First-principles data

Ta–O bond cleavage in TaO(OH)2-OTaO(OH)2 (a cluster model of Ta2O5) by F⁻ in aqueous solution, 4 additional explicit water molecules, 1 M etchant, pathway in which the metal first binds the incoming group by ωB97M-V/SMD//B3LYP-D4 (remark: this method missed its lab check; the change with temperature is unreliable; the metal has fewer neighbors than in many solids, so may react far more easily than its film; the metal may hold too few waters; ωB97M-V's barriers on metals are below measured ones; forms with a further bridge, which can be much lower, were left out) -> activation free energy at 80 °C (largest rise from the reactants or any earlier minimum) 59.2 kJ/mol, log10 of the Eyring rate constant per bond (s⁻¹) at 80 °C and 1 M etchant 4.1